| crystal | case | theory | remark | net Ru loading per cycle at T = 400 °C [atoms/nm²] |
|---|---|---|---|---|
| thermal ALD of ruthenium on the (10-11) surface of ruthenium by sequential exposure to (η4-buta-1,3-diene)(η6-ethylbenzene)ruthenium(0) and HCOOH | doses: 10 Pa for 2 s then 100 Pa for 10 s, with 5 s purges, PhEt: ethylbenzene | a mean-field microkinetic model on rev-vdW-DF2 (worse than guessing on published processes) | this model missed its lab check; the precursor already loosens a ligand as it lands; the model has no sink for the precursor's carbon, so any that stays limits growth; by-products leave only because the model's crowding weakens their binding; self-limited growth | 2.4 |